When YZrSe₃ (P2₁/m) is calculated with DFT-r2SCAN, the density of states within about 0.2 eV of the Fermi level is 0.579 states/eV per atom.